Calculated properties

1. Ca₃SiO (space group #74), zirconium at the calcium position (10-fold site), 1 in every 18 substituted: PBEsol (remark: doubtful: the moment doesn't fit the electron count, so bands are partly filled on this k-mesh) net spin magnetization integrated over the cell 0.740 μ_B, maximum site-projected spin moment 0.229 μ_B
2. Hf₃PTe₃ (space group #11), (010) face, 3.8 Å thick: r2SCAN average nearest-neighbor distance 2.613 angstrom, film thickness (nucleus to nucleus) 4.011 angstrom, min. internuclear distance 2.513 angstrom
3. ZnGeN₂ (space group #122), (110) face, 6.4 Å thick: HSE06 theoretical energy band gap 2.7 eV; vs experiment: bulk ZnGeN2 (Pna21): band gap = 3.2 eV
4. A15 V3Au (space group Pm-3n), Al substituting for V, 1 in 24: PBEsol ΔE_sub -0.6 eV
5. ordered Mg₀.₅Hg₀.₅I, (112̄0)-oriented slab, roughly 8 angstroms thick, using the ordered phase's crystallographic axes: rVV10 electron affinity (EA) 3.3 eV
6. Mo2O2ICl7 (space group P1): rev-vdW-DF2 ΔE_f -1.2 eV/atom
7. GaAl₅As₅Sb (space group #6), selenium at the arsenic position (site 5 of 5), 1 in every 20 substituted: LDA (remark: doubtful: it includes the strain energy of another functional's geometry) ΔE_sub 0.4 eV
8. SiBi₃O₇ (space group #173), neutral silicon monovacancy, 44 atoms/cell: r2SCAN DOS near E_F (about ±0.4 eV) 0.033 states/eV per atom
9. In4Bi3SbS8 (space group R-3m): PBEsol DOS near E_F (about ±0.4 eV) 0.161 states/eV per atom
10. BaTiO₃ (space group #12): HSE06 theoretical width of the largest electronic gap close to E_F 5.408 eV, theoretical energy gap between occupied and unoccupied states 5.408 eV; vs experiment: BaTiO3 (tetragonal perovskite): band gap = 3.2 eV (approximate value)
11. Pb₄SnSTe₄ (space group #8), (010) face, 6.9 Å thick: HSE03 ionization energy 4.5 eV
12. α-Pt₂Si, lithium at the platinum position, 1 in every 32 substituted: HSE06 ΔE_sub 1.0 eV